Calculated properties

When triclinic Li₃Ni₅O₁₀ (space group No. 1) is calculated with r²SCAN+U, the largest atomic moment is 1.65 μB, the magnetisation is 0.00 T and the lead of parallel spins over the best other order is -2 meV per magnetic atom.